{"compound": "a-InGaZnO (In:Ga:Zn = 3:1:2)", "system": "O atom (bonded to 2 In, 1 Ga and 1 Zn; 3.75 Å from the defect) at interstitial H (charge -1; as a hydroxyl; nearest metals Zn at 2.3 Å, Zn at 2.5 Å, In at 2.8 Å, In at 2.8 Å and Zn at 2.9 Å)", "method": "HSE06 on r2SCAN geometries", "remark": "such values missed their lab check; a learned potential made the glass; it may ionize in a larger cell; metals trap two of the electrons, and in HSE06 such forms are almost never as stable as charge +1", "¹⁷O quadrupolar coupling constant C_Q [MHz]": 2.09}
{"compound": "InGaZnO4 quenched into the amorphous state at 270 K ps⁻¹", "system": "O atom (neighbours Zn at 1.92 Å (which has 3 O), Zn at 1.95 Å (4 O), Zn at 2.05 Å (5 O), In at 2.16 Å (6 O); 2.74 Å from the defect) at interstitial H (charge -1; as H on metal; nearest metals Zn at 1.7 Å, In at 1.8 Å, Ga at 2.5 Å, Zn at 3.3 Å and Zn at 3.3 Å)", "method": "r2SCAN", "remark": "such values missed their lab check; a learned potential made the glass; usually not the lowest form at this charge; the sign means little, as η is near 1", "¹⁷O quadrupolar coupling constant C_Q [MHz]": 2.23, "electric-field-gradient (EFG) asymmetry η": 0.89}
{"compound": "amorphous In-Ga-Zn oxide (In:Ga:Zn = 4:1:1)", "system": "O atom (bonded to 2 In and 1 Zn; 3.66 Å from the defect) at interstitial H (charge -1; as a hydroxyl; nearest metals Ga at 2.4 Å, In at 2.6 Å, In at 2.7 Å, In at 2.8 Å and In at 3.2 Å)", "method": "r2SCAN", "remark": "such values missed their lab check; a learned potential made the glass; metals trap two of the electrons, and in HSE06 such forms are almost never as stable as charge +1; includes a lasting rearrangement of the glass", "¹⁷O quadrupolar coupling constant C_Q [MHz]": 3.92, "electric-field-gradient (EFG) asymmetry η": 0.89}
{"compound": "a-InGaZnO (In:Ga:Zn = 2:3:1)", "system": "O atom (bonded to 2 In and 1 Ga; 2.95 Å from the defect) at an O vacancy (charge 0; the missing O was bonded to 1 In, 1 Ga and 1 Zn; nearest metals Ga at 1.4 Å, Zn at 2.0 Å, In at 2.0 Å, In at 3.3 Å and Zn at 3.4 Å)", "method": "LAK on r2SCAN geometries", "remark": "such values missed their lab check; a learned potential made the glass", "¹⁷O quadrupolar coupling constant C_Q [MHz]": 3.78}